At the PET-OMat-S (machine-learned potential) level, a Re-on-Mn substitution in phi-Mn<sub>3</sub>Al<sub>10</sub> (on 1 of 6 sublattice sites) shows a substitution energy of 0.16 eV.
According to r²SCAN+D3(BJ), Br substituting for Se (next to 3 Sn) in TaSn3S4Se4 (space group P2/m) (1 in 8) has a substitution energy of -0.27 eV.
According to MACE-MPA-0 (machine-learned potential), a Fe-on-Cr substitution (site 2 of 4) in trigonal Ta<sub>3</sub>Cr<sub>8</sub>Ga (space group P3m1, no. 156) (on 1 of 24 sublattice sites) has a substitution energy of -0.09 eV.
At the PET-OMat-S (machine-learned potential) level, a P-on-As substitution (site 1 of 2) in orthorhombic In<sub>4</sub>NAs<sub>3</sub> (space group Amm2, no. 38) (on 1 of 12 sublattice sites) shows a substitution energy of -0.02 eV.
At the r²SCAN+D3(BJ) level, a Mo-on-In substitution (6-fold site) in trigonal Pt<sub>2</sub>In<sub>3</sub> (space group P-3m1, no. 164) (on 1 of 18 sublattice sites) (remark: doubtful: it includes the strain energy of another functional's geometry) shows a substitution energy of 2.41 eV.
At the MACE-MPA-0 (machine-learned potential) level, an Y-on-Zr substitution (next to 4 Al, 4 Pd and 4 Zr) in tetragonal Zr<sub>3</sub>Pd<sub>2</sub>Al (space group P4/mmm, no. 123) (on 1 of 12 sublattice sites) shows a substitution energy of 0.11 eV.
According to r²SCAN+D3(BJ), a W-on-Ca substitution in cubic CaSiO<sub>3</sub> perovskite (on 1 of 8 sublattice sites) (remark: doubtful: the run may have ended in a false, metastable or unconverged electronic or spin state) has a substitution energy of 11.84 eV.
At the r²SCAN+rVV10 level, a Ga-on-Al substitution in langasite-type Ca<sub>3</sub>Al<sub>3</sub>Si<sub>2</sub>NbO<sub>14</sub> (on 1 of 6 sublattice sites) shows a substitution energy of 3.04 eV.
At the r²SCAN level, Ga substituting for In in Sr2Pt4Zn3In (space group P-4m2) (1 in 4) shows a substitution energy of -0.37 eV.
According to r²SCAN, a C-on-N substitution in monoclinic Hf<sub>2</sub>ZrAgN (space group P2/m, no. 10) (on 1 of 6 sublattice sites) has a substitution energy of 1.72 eV.
According to N12, Sr substituting for Rb in RbNa2Au3Bi2 (space group R-3m) (1 in 4) has a substitution energy of -0.35 eV.
At the r²SCAN+SOC level, a Li-on-Al substitution (site 4 of 4) in monoclinic Mo<sub>3</sub>Al<sub>8</sub> (space group C2/m, no. 12) (on 1 of 24 sublattice sites) shows a substitution energy of 1.14 eV.